{"formula": "tetragonal Cu3Ag4", "sg": "I4/mmm", "xc": "RPBE", "remark": "on (001)", "C_dl (RPBE) [μF/cm²]": 16.5, "DFT-RPBE potential of zero charge (pzc) [V]": -0.65}
{"formula": "monoclinic Bi4Sb3Te", "sg": "Pm", "xc": "RPBE", "remark": "on (100)", "C_dl (RPBE) [μF/cm²]": 17.0, "DFT-RPBE potential of zero charge (pzc) [V]": -0.85}
{"formula": "orthorhombic CuIn", "sg": "Pnma", "xc": "RPBE", "remark": "on (210)", "C_dl (RPBE) [μF/cm²]": 17.6, "DFT-RPBE potential of zero charge (pzc) [V]": -0.82}
{"formula": "Bi3Te4", "sg": "R-3m", "xc": "RPBE", "remark": "on (0001)", "C_dl (RPBE) [μF/cm²]": 13.9, "DFT-RPBE potential of zero charge (pzc) [V]": -0.53}
{"formula": "triclinic DyPd7Au4", "sg": "P-1", "xc": "RPBE", "remark": "on (001)", "C_dl (RPBE) [μF/cm²]": 13.8, "DFT-RPBE potential of zero charge (pzc) [V]": 0.18}
{"formula": "Pd3Te4", "sg": "C2/m", "xc": "RPBE", "remark": "on (20−1)", "C_dl (RPBE) [μF/cm²]": 13.1, "DFT-RPBE potential of zero charge (pzc) [V]": -0.01}